Calculated properties

Task: estimate the GW (G₀W₀@HSE06) result for AlGa2P2Sb (Cm) (-2% biaxial strain in the (100) plane).
Answer: calculated minimum direct energy gap 1.370 eV

Q: What does GGA-PBEsol give for ordered AlAs0.4Sb0.6 (R3m)?
A: The S-wave velocity of the polycrystalline material is 2.807 km s⁻¹ and the Θ_D (elastic) is 311.6 K.